formula	space group	system	theory	remark	substitution energy [eV]
beta-gallia	-	Hf_{Ga} (6-fold site), substitution level 1/12	MACE-MPA-0+D3(BJ) (machine-learned potential)	-	-4.1
CaNb6Sn6	P6/mmm	Ga substituting for Sn (site 1 of 3), 1 in 12	rVV10	doubtful: it includes the strain energy of another functional's geometry	0.3